DFT results

Experiment gives MgAl2O4 (Fd-3m) a formation enthalpy of -2299.1 kJ/mol, or -3.4041 eV/atom (298.15 K, oxide melt solution calorimetry). normal spinel MgAl2O4 was studied in PBEsol, where its formation energy equals -3.10 eV/atom. Ga2Al4N3As3 [Pmm2, #25] was studied in LDA, where its formation energy equals -0.68 eV/atom. LaRuGe2 [R-3m] was studied in r²SCAN, where its formation energy equals -0.66 eV/atom. LaCu4Ag2 [I4/mmm] was studied in PBEsol, where its formation energy equals -0.07 eV/atom. Within rMS-RPBEl, CdRhNiSn intermetallic [F-43m, #216] is found to have a formation energy of -0.17 eV/atom. Within LDA, Rb2P3N3 [Fmmm, #69] (remark: doubtful: it relaxed to a cell whose proportions differ from the given one's by over 8%) is found to have a formation energy of -0.03 eV/atom. Within mBEEF, Ta3NbPd8 [C2/m] is found to have a formation energy of -0.50 eV/atom. Within LDA, CdHgZn2O4 [R3m] is found to have a formation energy of -1.21 eV/atom. Within LAK, HfGaAl intermetallic [P4/nmm, #129] (remark: doubtful: it includes the strain energy of another functional's geometry) is found to have a formation energy of -0.40 eV/atom. Within PET-MAD-S 1.6 (machine-learned potential), RhPdZnAl intermetallic [P4mm, #99] is found to have a formation energy of -0.83 eV/atom. Cu5Si (copper silicide) [P-62m, #189] was studied in r²SCAN, where its formation energy equals -0.05 eV/atom. Within r²SCAN+rVV10, Ba5Sb4 (barium antimonide) [Cmce, #64] is found to have a formation energy of -1.32 eV/atom.